First-principles data

PbSnP2 (lead tin phosphide) (space group R3m), +4.5% biaxial strain in the (0001) plane, other dimensions held by PBE+D3(BJ) => mean in-plane stress, positive in tension 3.376 GPa
ordered In1.5Al0.5O3 (space group R3), +2.4% biaxial strain in the (10-10) plane, other dimensions held by PBE => mean in-plane stress, positive in tension 7.702 GPa